* Hf2VN3 (P-3m1), (10-10) surface plane, 10.8 Å film: HSE12+SOC (remark: doubtful: it includes the strain energy of another functional's geometry) surface energy γ 2.25 J/m^2
* Mg4Ag5Bi (P4/mmm), Mn substituting for Bi, 1 in 4: PBEsol degree of spin polarisation around E_F -11.39 %, net spin magnetisation per cell 4.392 μB, maximum site-projected spin moment 4.183 μB
* Au2CuSn3 (P6322), (11-20) surface plane, 3.7 Å film: r2SCAN+D3(BJ) work function 4.47 eV
* Heusler LiNi2Ge, gold on the nickel site, 1 in 16: r2SCAN+rVV10 density of states within about 0.4 eV of the Fermi energy 0.569 states/eV per atom
* AlFeNi2C (P4/mmm): SevenNet-l3i5 (machine-learned potential) average volume per atom 10.7 Å3/atom
* Sr2Rh4InAs3 (C222), Au substituting for Rh (site 2 of 3), 1 in 12: MACE-MPA-0 (machine-learned potential) ΔE_sub 0.93 eV
* Sc3TiIr4 (P4/mmm), (110) surface, 8.7 Å film: BLYP work function 3.42 eV
* NiTeS2 (R-3m), neutral sulfur vacancy, 28-atom cell: r2SCAN density of states within about 0.4 eV of the Fermi energy 0.543 states/eV per atom
* barium zinc pyrophosphate (BaZnP2O7) (P-1), lutetium on the barium site, 1 in 4: PBEsol (remark: doubtful: the cell isn't fully relaxed) ΔE_sub 2.53 eV
* Mg2SnSiAs4 (I-4), (100) surface, 9.0 Å film: MACE-MPA-0 (machine-learned potential) surface energy γ 0.74 J/m^2
* Ti5Ru4Rh (P4/mmm): r2SCAN average volume per atom 14.5 Å3/atom
* ScHfZn2, (110)-oriented slab, about 9 Å thick, with Ag for the outermost Hf: optB88-vdW density of states within about 0.2 eV of the Fermi energy 0.767 states/eV per atom
* Ga3Al2N4P (Cm), lead on the gallium site (next to 4 N), 1 in 9: r2SCAN density of states within about 0.4 eV of the Fermi energy 0.119 states/eV per atom
* Hf2Zr2TiS10 (Cm), neutral Ti-on-Zr antisite (site 2 of 2), 30-atom cell, from the pure elements: r2SCAN+D3(BJ) ΔE_f 0.97 eV
* BaOs4Sb12 (Im-3), neutral Os vacancy, 34-atom cell: r2SCAN+SOC density of states within about 0.4 eV of the Fermi energy 0.418 states/eV per atom
* vacancy-ordered double perovskite K2TiCl6 (Fm-3m), (111) surface, 11.2 Å film: HSE06 mean NN distance 2.561 Å, film thickness measured between the outermost atomic centers 8.478 Å, shortest interatomic contact 2.313 Å
* BaSr, (10-10) film, about 11 Å thick, with Ca for the outermost Ba: HSE06 theoretical VBM–CBM gap 0.00 eV
* AuRhGeSe4 (Imma): MACE-MPA-0 (machine-learned potential) elastic Debye temperature θ_D 192.6 K
* InAl2NAs2, (11-20)-oriented slab, about 8 Å thick (on the ordered crystal's own axes): PBEsol+D3(BJ)-ATM+SOC theoretical minimum direct band gap 0.904 eV
* magnesium indium selenide (MgIn2Se4) (P-42m): HSE06 theoretical largest eigenvalue gap in the neighborhood of the Fermi level 2.027 eV, theoretical energy gap between occupied and unoccupied states 2.027 eV
* FeCoGa (I4mm), neutral antisite iron on the cobalt sublattice, 27-atom cell: HSE12s density of states within about 0.4 eV of the Fermi energy 0.254 states/eV per atom, degree of spin polarisation around E_F -24.06 %, net spin magnetisation per cell 45.09 μB, maximum site-projected spin moment 3.392 μB
* Ru2NiAl2 (I4mm), neutral antisite aluminum on the ruthenium sublattice (next to 8 Al, 1 Ni and 5 Ru), 25-atom cell: MGGAC density of states within about 0.4 eV of the Fermi energy 0.812 states/eV per atom
* Sc2SbAsSTe5, 2D sheet: optB88-vdW mixing enthalpy ΔH_mix with respect to Sc2Sb2STe5 and Sc2As2STe5 in the same 2D structure 7.742 meV/atom
* In5N2PAs2 (Imm2), neutral N vacancy, 30-atom cell, from the pure elements: HSE06 (remark: doubtful: it includes the strain energy of another functional's geometry) ΔE_f 0.94 eV
* Zr2BTe (P63/mmc): BEEF-vdW theoretical VBM–CBM gap 0.00 eV
* ordered Cd0.5Hg0.25Zn0.25Te (Amm2): PBEsol average volume per atom 32.7 Å3/atom
* Ba4PbAt4 (C2/m), (001) surface plane, 10.6 Å film: TM E_vac − E_CBM 2.78 eV
* MgNi4As2 (P42/mnm): r2SCAN formation energy -0.33 eV atom⁻¹
* ZrTiNi2Ge2 (P-4m2): LDA G_H 90.77 GPa, Hill Young's modulus E_H 230.3 GPa, Poisson's ratio (Hill) 0.268, v_L (polycrystal) 6.266 km s⁻¹, transverse elastic wave velocity in the polycrystal 3.526 km s⁻¹, elastic Debye temperature θ_D 471.2 K
* Ta3NbC (C2/m): PET-OMat-S (machine-learned potential) lowest optical phonon frequency at Γ (imaginary shown as negative) 77.52 cm⁻¹
* Ga6Al2P7Sb (P1), Zn substituting for Al (next to 2 P and 2 Sb), 1 in 4: PBEsol (remark: doubtful) ΔE_sub 0.42 eV
* Y2Pt2In3 (C2/m), (001) surface plane, 6.8 Å film: PBEsol work function 4.07 eV